{"formula": "missing O atom with N added, near the boundary of amorphous Al₂O₃ on amorphous InGaZn₄O₇", "case": "0.7 Å deep in a-Al₂O₃, measured from interface 1", "xc": "HSE06", "remark": "one site in one model", "total spin moment in charge state -1 [μ_B]": 0.00, "shortest interatomic distance from the N atom to a bonded neighbour, Al, charge state -1 [Å]": 1.781, "net atomic charge on the N atom from IAO population analysis, charge state -1 [e]": -1.29}